{"formula": "AuMgBa2", "sg": "#123", "xc": "WC", "calculated energy gap [eV]": 0.00}
{"formula": "ScGa3Zn2O8", "sg": "#166", "xc": "B1WC", "calculated energy gap [eV]": 4.11}
{"formula": "RhYP", "sg": "#189", "xc": "HSE", "calculated energy gap [eV]": 0.00}
{"formula": "Al4CO4", "sg": "Cmc21", "case": "+1% biaxial strain in the (001) plane", "xc": "HISS", "calculated energy gap [eV]": 5.85}
{"formula": "RuMnW2", "sg": "#225", "xc": "HSE", "calculated energy gap [eV]": 0.00}
{"formula": "Al7InN5AsP2", "sg": "#6", "case": "uniaxial [010] strain of +2%, laterally clamped", "xc": "sX-LDA", "remark": "doubtful: the gap is so narrow that the bands may be crossed or inverted", "calculated energy gap [eV]": 0.09}
{"formula": "LaIrCu", "sg": "Imma", "xc": "MS-B86bl", "calculated energy gap [eV]": 0.00}
{"formula": "In2CdY", "sg": "#12", "xc": "LDA", "calculated energy gap [eV]": 0.00}